First-principles data

1. Mn2Sb3O5I3 (space group P-1): r2SCAN+U+rVV10 E_form -1.35 eV/atom